Simulation summary

PuCr2Li3Se6 (space group C2/m) / r2SCAN meta-GGA / hole mass along an axis tilted 7° from [10−1] 1.2 m₀ / hole mass along an axis tilted 9° from [101] 1.9 m₀ / m*h,b 4.0 m₀